First-principles data

Within r2SCAN+U, hexagonal Na3GdMn3O3(AsO4)3 (P6_3/m, No. 176) is found to have an energy above hull of 0.0 meV/atom and a density of 4.44 g/cm³.
Experimentally, Cs2KMoF6 (Fm-3m) has a density of 4.32 g/cm³ (elpasolite, powder). Within r2SCAN+U, cubic cesium potassium molybdenum fluoride (Cs2KMoF6) (Fm-3m, No. 225) is found to have an energy above hull of 0.0 meV/atom and a density of 4.36 g/cm³.